Simulation summary

| formula | space group | functional | remark | ΔH<sub>f</sub> [eV/atom] | expt. |
|---|---|---|---|---|---|
| ZrNiSi2 | P4/nmm | r²SCAN-L | - | -0.61 | - |
| Sr<sub>3</sub>SSe<sub>2</sub> | Immm, #71 | SCAN | doubtful: it includes the strain energy of another functional's geometry | -2.38 | - |
| AuRuMo | I4mm, #107 | RPA@r²SCAN | - | 0.23 | - |
| As<sub>4</sub>S<sub>3</sub>O | P1, #1 | rVV10 | - | -0.30 | - |
| AlNiCuHf | P6<sub>3</sub>mc, #186 | DFT-HSE06 | - | -0.50 | - |
| Ga<sub>5</sub>In<sub>2</sub>N<sub>4</sub>As<sub>3</sub> | Cm, #8 | AM05 | doubtful: it includes the strain energy of another functional's geometry | -0.18 | - |
| Al<sub>2</sub>PtIr | Fm-3m, #225 | DFT-PBEsol | - | -0.87 | - |
| GaIn<sub>3</sub>SbAs<sub>3</sub> | R3m, #160 | DFT-PBEsol | - | -0.18 | - |
| Ga3Al3P4Sb2 | Pmm2 | AM05 | doubtful: it includes the strain energy of another functional's geometry | -0.31 | - |
| Zn<sub>2</sub>SnMg<sub>2</sub>Te<sub>5</sub> | Imm2, #44 | DFT (LDA) | - | -0.43 | - |
| TiZr<sub>2</sub>SiO<sub>8</sub> | C222, #21 | DFT-r2SCAN | - | -3.28 | - |
| Zn<sub>2</sub>Pb<sub>3</sub>Te<sub>5</sub> | I-4m2, #119 | DFT (LDA) | doubtful: it includes the strain energy of another functional's geometry | -0.10 | - |
| Mn3MoRu2 | P4/mmm | DFT (LDA) | doubtful: it includes the strain energy of another functional's geometry | 0.32 | - |
| TaGe | I4<sub>1</sub>md, #109 | RPA@r²SCAN | - | -0.06 | - |
| VZr<sub>2</sub>C | P-6m2, #187 | RPA@r²SCAN | - | -0.30 | - |
| Zr2AgZn6 | P6/mmm | PET-OMAD-S (machine-learned potential) | - | -0.20 | - |
| SnPt<sub>4</sub>Ti<sub>4</sub>Si<sub>3</sub> | P-43m, #215 | DFT-PBEsol | - | -0.94 | - |
| Ga<sub>4</sub>InRhY | P4/mmm, #123 | DFT-HSE06 | doubtful: it includes the strain energy of another functional's geometry | -0.67 | - |
| GaGeSbSe4 | R3m | DFT (LDA) | doubtful: it includes the strain energy of another functional's geometry | -0.28 | - |
| Mg<sub>2</sub>KCsAs<sub>2</sub> | P4mm, #99 | DFT (LDA) | - | -0.72 | - |
| Zn<sub>3</sub>Cu<sub>2</sub>IrZr<sub>3</sub> | P-62m, #189 | r²SCAN+rVV10 | - | -0.37 | - |
| ZnMgSe<sub>2</sub> | R3m, #160 | DFT-r2SCAN | - | -1.14 | - |
| Al<sub>2</sub>Ru<sub>3</sub>Mo | P4/mmm, #123 | AM05 | - | -0.46 | - |
| SnTe | R3m, #160 | RPA@r²SCAN | doubtful: it includes the strain energy of another functional's geometry | -0.27 | SnTe (Fm-3m): formation enthalpy = -60.67 kJ/mol |